Simulation summary

ilmenite-type CaO3Sn, carriers: electrons by a thermal average over PBEsol's bands (fitted to HSE06's) => electrons' conductivity mass on HSE06's bands 0.395 mₑ
TlSmSe2 [R-3m], carriers: both by a thermal average over PBEsol's bands (fitted to HSE06's) => electrons' conductivity mass on HSE06's bands 0.925 mₑ, holes' conductivity mass on HSE06's bands 0.265 mₑ